Computed values

compound & method & lowest Γ-point phonon frequency excluding acoustic modes (imaginary reported as negative) [cm^-1] \\
\hline
FeSi-type RuSi & SevenNet-0 (machine-learned potential) & 100.9 \\